amorphous In-Ga oxide (In:Ga = 2:1), In atom (bonded to 6 O; 3.79 Å from the defect) at interstitial H (charge -1; as a hydroxyl; nearest metals In at 2.5 Å, Ga at 2.7 Å, In at 2.8 Å, In at 2.8 Å and Ga at 2.9 Å) / r2SCAN (remark: such values missed their lab check, which had only other elements; a learned potential made the glass; it may ionize in a larger cell; metals trap two of the electrons, and in HSE06 such forms are almost never as stable as charge +1; includes a lasting rearrangement of the glass) / quadrupole coupling C_Q of ¹¹⁵In: 169 MHz / field-gradient asymmetry η: 0.85